{"compound": "GaAlTe3", "space_group": "Cc", "method": "LAK", "remark": "doubtful: it includes the strain energy of another functional's geometry", "formation enthalpy [eV/atom]": -0.44}